Computed values

Co2HfGa [P4/mmm] was studied in r²SCAN+rVV10 (remark: doubtful: the cell and its end members may not have kept one structure), where its excess enthalpy over a mechanical mixture of Pm-3m CoGa and Pm-3m CoHf equals 18.07 meV per atom. Co4Hf3Ga [Im-3m] was studied in GGA-PBEsol, where its excess enthalpy over a mechanical mixture of Pm-3m CoGa and Pm-3m CoHf equals -7.979 meV per atom, its isotropic Poisson ratio (VRH) equals 0.345, its polycrystalline longitudinal sound velocity equals 4.523 km/s, its transverse elastic wave velocity in the polycrystal equals 2.198 km/s and its Debye temperature (elastic) equals 303.7 K. Co4HfGa3 [Im-3m] was studied in HSE (remark: doubtful), where its excess enthalpy over a mechanical mixture of Pm-3m CoGa and Pm-3m CoHf equals -32.38 meV per atom.